{"compound": "W₃MoS₄Te₄", "space_group": "Cm", "system": "2D sheet, 2 layers", "method": "HSE06 hybrid DFT", "valence band maximum below the vacuum level [eV]": 5.3}
{"compound": "Bi₃AsSe₃", "space_group": "P2₁/m", "system": "(010) facet, 8.4 Å film", "method": "DFT-LDA", "valence band maximum below the vacuum level [eV]": 4.9}
{"compound": "Pb₃SSe₂", "space_group": "P-3m1", "system": "(11-20) facet, 8.5 Å film", "method": "LAK", "valence band maximum below the vacuum level [eV]": 4.8}
{"compound": "NaLiZnSe₂", "space_group": "C2/m", "system": "(110) facet, 7.6 Å film", "method": "HSE06 hybrid DFT", "valence band maximum below the vacuum level [eV]": 5.9}
{"compound": "SiBiTe₃", "system": "2D sheet", "method": "rMS-RPBEl", "valence band maximum below the vacuum level [eV]": 5.3}
{"compound": "Ag₂InBS₄", "space_group": "I-4", "system": "(100) facet, 8.3 Å film", "method": "HSE06 hybrid DFT", "valence band maximum below the vacuum level [eV]": 5.9}
{"compound": "BiGaO3", "space_group": "Pmc21", "system": "(010) surface, 5.9 Å film", "method": "HSE06 hybrid DFT", "valence band maximum below the vacuum level [eV]": 5.8}
{"compound": "Sc₂InGa₂N₅", "space_group": "C2/m", "system": "(100) facet, 10.4 Å film", "method": "DFT (PBEsol)", "valence band maximum below the vacuum level [eV]": 4.9}
{"compound": "CdInPS", "space_group": "R3m", "system": "(11-20) facet, 6.2 Å film", "method": "r2SCAN meta-GGA", "valence band maximum below the vacuum level [eV]": 5.8}
{"compound": "LiO2Cl", "space_group": "P42/ncm", "system": "sheet, 3 layers", "method": "r2SCAN meta-GGA", "valence band maximum below the vacuum level [eV]": 4.9}
{"compound": "Li₂Ba₂ZrS₅", "space_group": "C2/m", "system": "(010) facet, 4.0 Å film", "method": "optB88-vdW", "valence band maximum below the vacuum level [eV]": 5.5}
{"compound": "orthorhombic-I hafnium oxide", "system": "(010) facet, 10.0 Å film", "method": "HISS+SOC", "valence band maximum below the vacuum level [eV]": 8.8}